r2SCAN+U run on Ba2FeTaO6 in Fm-3m, (110) surface, ending in half a plane of O over Ba2FeTaO2 finished: change in distance of the outermost O atoms from the slab midplane on relaxation = -0.11 angstrom